crystal  space group  functional  remark  enthalpy of mixing ΔH_mix from the C2/m end members YAlI4 and YInI4 [meV/atom]
Y2AlInI8  P-1, #2  DFT (LDA)  doubtful: it includes the strain energy of another functional's geometry  2.474